Calculated properties

quartz (SiO2) in P3221, nearest-neighbor N_O–Hf_Si pair, charge +2, spin 1/2, about C1 symmetry, nucleus: N with 1 O at 1.32 Å, 1 Si at 1.80 Å and 1 Hf at 2.15 Å, part of the defect and with the most spin
functional: HSE06
p-orbital spin population in the atom's PAW sphere: 0.396 electrons